DFT results

* GeBi2Te4, sheet: GGA-PBE VBM depth below vacuum 5.12 eV
* Bi2Te3, sheet: GGA-PBEsol VBM depth below vacuum 5.42 eV